Calculated properties

* TaNbCN (space group R3m), neutral vacant Ta site, supercell of 28 atoms: rev-vdW-DF2 electronic density of states near the Fermi level (within about 0.4 eV) 0.320 states/eV per atom
* Ta2VC3 (space group I4/mmm), neutral vacant vanadium site, pure-element reservoirs, 30-atom supercell: GGA-PBEsol formation energy 3.82 eV
* Ni4HfZrSi4 (space group Cmmm): MACE-MPA-0 (machine-learned potential) V/N 13.7 Å³ per atom
* 6H-silicon carbide (space group P63mc), neutral vacant C site (site 3 of 3), 48-atom supercell, C-rich conditions: PET-OMAD-S (machine-learned potential) formation energy 3.21 eV
* Au6SbAsS6 (space group R3): LAK hole effective mass (harmonic mean over directions) 0.695 mₑ
* Zr4CN3 (space group Pmmm): GGA-PBE electronic density of states near the Fermi level (within about 0.4 eV) 0.318 states/eV per atom
* HfVSi4 (space group Amm2), (010) slab, 8.9 Å thick layer: r²SCAN workfunction 4.53 eV
* InAl2BP4 (space group P3m1), (11-20) surface, 9.4 Å film: LDA ionisation energy 5.15 eV
* InGaAlAs3 (space group Imm2), (010) slab, 10.4 Å thick layer: GGA-PBE electron affinity χ 4.15 eV
* gamma-lithium aluminum oxide, (001) slab, 6.3 Å thick layer: HSE ionisation energy 7.53 eV
* ScAl5N6 (space group R3), neutral N vacancy (site 1 of 4), 24-atom cell, from the pure elements: GGA-PBE formation energy 5.53 eV
* FeCo2Pd2 (space group C2/m), (100) slab, 10.9 Å thick layer: GGA-PBEsol average nearest-neighbor distance ⟨dNN⟩ 2.456 angstrom, vertical distance between the film's topmost and bottommost nuclei 9.786 angstrom, smallest interatomic separation 2.368 angstrom